Computed values

crystal; space group; theory; result
RbAgGeF6; P312; r²SCAN + spin-orbit coupling; "valence spin splitting 1 meV; conduction spin splitting 0.00 meV"
CrTiV2O10; P-4m2; r²SCAN + spin-orbit coupling; "valence spin splitting 0.00 meV; conduction spin splitting 0.00 meV; conduction spin splitting coefficient α 0.05 eV Å"
monoclinic C11H11ClN2O4; P21; r²SCAN + spin-orbit coupling; "valence spin splitting 0.00 meV; conduction spin splitting 0.00 meV"
hexagonal calcium monotelluride (CaTe); P63/mmc; r²SCAN + spin-orbit coupling; "valence spin splitting 0.00 meV; valence spin splitting coefficient α 0.00 eV Å; conduction spin splitting 0.00 meV; conduction spin splitting coefficient α 0.00 eV Å"
rhombohedral Sn2AgLiBr6; R3; r²SCAN + spin-orbit coupling; "valence spin splitting 65 meV; valence spin splitting coefficient α 0.41 eV Å; conduction spin splitting 110 meV; conduction spin splitting coefficient α 0.58 eV Å"
monoclinic C5H9LiO2; P21/c; r²SCAN + spin-orbit coupling; "valence spin splitting 0.00 meV; valence spin splitting coefficient α 0.00 eV Å; conduction spin splitting 0.00 meV; conduction spin splitting coefficient α 0.00 eV Å"
monoclinic ZnBiRbS3; P21/m; r²SCAN + spin-orbit coupling; "valence spin splitting 0.00 meV; valence spin splitting coefficient α 0.00 eV Å; conduction spin splitting 0.00 meV; conduction spin splitting coefficient α 0.00 eV Å"
triclinic C14H14O5; P-1; r²SCAN + spin-orbit coupling; "valence spin splitting 0.00 meV; valence spin splitting coefficient α 0.00 eV Å; conduction spin splitting 0.00 meV; conduction spin splitting coefficient α 0.00 eV Å"
takedaite (tricalcium borate); -; r²SCAN + spin-orbit coupling; "valence spin splitting 0.00 meV; valence spin splitting coefficient α 0.00 eV Å; conduction spin splitting 0.00 meV; conduction spin splitting coefficient α 0.00 eV Å"
monoclinic SnLi2S3; C2/c; r²SCAN + spin-orbit coupling; "valence spin splitting 0.00 meV; valence spin splitting coefficient α 0.00 eV Å; conduction spin splitting 0.00 meV; conduction spin splitting coefficient α 0.00 eV Å"
BaSrZrO4; I4mm; r²SCAN + spin-orbit coupling; "valence spin splitting 0.00 meV; valence spin splitting coefficient α 0.05 eV Å; conduction spin splitting 0.00 meV"
BiPO4; Pmn21; r²SCAN + spin-orbit coupling; "valence spin splitting 23 meV; conduction spin splitting 650 meV"
rhombohedral C12H18S6; R-3; r²SCAN + spin-orbit coupling; "valence spin splitting 0.00 meV; valence spin splitting coefficient α 0.00 eV Å; conduction spin splitting 0.00 meV; conduction spin splitting coefficient α 0.00 eV Å"
CsBa2ReO6; R-3; r²SCAN + spin-orbit coupling; "valence spin splitting 0.00 meV; valence spin splitting coefficient α 0.00 eV Å; conduction spin splitting 0.00 meV; conduction spin splitting coefficient α 0.00 eV Å"
monoclinic C2H6N4O; P21/c; r²SCAN + spin-orbit coupling; "valence spin splitting 0.00 meV; valence spin splitting coefficient α 0.00 eV Å; conduction spin splitting 0.00 meV; conduction spin splitting coefficient α 0.00 eV Å"
rhombohedral SrHTe; R3m; r²SCAN + spin-orbit coupling; "valence spin splitting 0.00 meV; conduction spin splitting 0.00 meV; conduction spin splitting coefficient α 0.10 eV Å"
tetragonal BeCu2SiTe4; I-42m; r²SCAN + spin-orbit coupling; "valence spin splitting 0.00 meV; valence spin splitting coefficient α 0.06 eV Å; conduction spin splitting 4 meV; conduction spin splitting coefficient α 0.24 eV Å"
triclinic C10H10N2O; P-1; r²SCAN + spin-orbit coupling; "valence spin splitting 0.00 meV; valence spin splitting coefficient α 0.00 eV Å; conduction spin splitting 0.00 meV; conduction spin splitting coefficient α 0.00 eV Å"
Tl2Ca3Cl8; C2/m; r²SCAN + spin-orbit coupling; "valence spin splitting 0.00 meV; valence spin splitting coefficient α 0.00 eV Å; conduction spin splitting 0.00 meV; conduction spin splitting coefficient α 0.00 eV Å"
cubic RhCuRb2Cl6; Fm-3m; r²SCAN + spin-orbit coupling; "valence spin splitting 0.00 meV; valence spin splitting coefficient α 0.00 eV Å; conduction spin splitting 0.00 meV; conduction spin splitting coefficient α 0.00 eV Å"
rhombohedral ThCdBr6; R-3; r²SCAN + spin-orbit coupling; "valence spin splitting 0.00 meV; valence spin splitting coefficient α 0.00 eV Å; conduction spin splitting 0.00 meV; conduction spin splitting coefficient α 0.00 eV Å"
monoclinic NbCaF7; P21/m; r²SCAN + spin-orbit coupling; "valence spin splitting 0.00 meV; valence spin splitting coefficient α 0.00 eV Å; conduction spin splitting 0.00 meV; conduction spin splitting coefficient α 0.00 eV Å"
monoclinic Sc3O3N; P21/m; r²SCAN + spin-orbit coupling; "valence spin splitting 0.00 meV; valence spin splitting coefficient α 0.00 eV Å; conduction spin splitting 0.00 meV; conduction spin splitting coefficient α 0.00 eV Å"
ScInF6; R-3; r²SCAN + spin-orbit coupling; "valence spin splitting 0.00 meV; valence spin splitting coefficient α 0.00 eV Å; conduction spin splitting 0.00 meV; conduction spin splitting coefficient α 0.00 eV Å"
monoclinic ordered Na1.5Li0.5CeO3; C2/m; r²SCAN + spin-orbit coupling; "valence spin splitting 0.00 meV; valence spin splitting coefficient α 0.00 eV Å; conduction spin splitting 0.00 meV; conduction spin splitting coefficient α 0.00 eV Å"
tetragonal rubidium monosilicide (RbSi); I41/acd; r²SCAN + spin-orbit coupling; "valence spin splitting 0.00 meV; valence spin splitting coefficient α 0.00 eV Å; conduction spin splitting 0.00 meV; conduction spin splitting coefficient α 0.00 eV Å"
monoclinic C9H6OS; Pc; r²SCAN + spin-orbit coupling; "valence spin splitting 0.00 meV; conduction spin splitting 0.00 meV"
orthorhombic Ca3BCNCl2; Pnma; r²SCAN + spin-orbit coupling; "valence spin splitting 0.00 meV; valence spin splitting coefficient α 0.00 eV Å; conduction spin splitting 0.00 meV; conduction spin splitting coefficient α 0.00 eV Å"
rhombohedral beryllium telluride (BeTe); R-3m; r²SCAN + spin-orbit coupling; "valence spin splitting 0.00 meV; valence spin splitting coefficient α 0.00 eV Å; conduction spin splitting 0.00 meV; conduction spin splitting coefficient α 0.00 eV Å"
LaSiF7; P21/m; r²SCAN + spin-orbit coupling; "valence spin splitting 0.00 meV; valence spin splitting coefficient α 0.00 eV Å; conduction spin splitting 0.00 meV; conduction spin splitting coefficient α 0.00 eV Å"
orthorhombic lead bromoiodide (PbIBr); Pnma; r²SCAN + spin-orbit coupling; "valence spin splitting 0.00 meV; valence spin splitting coefficient α 0.00 eV Å; conduction spin splitting 0.00 meV; conduction spin splitting coefficient α 0.00 eV Å"
rhombohedral SrGe7P12; R-3; r²SCAN + spin-orbit coupling; "valence spin splitting 0.00 meV; valence spin splitting coefficient α 0.00 eV Å; conduction spin splitting 0.00 meV; conduction spin splitting coefficient α 0.00 eV Å"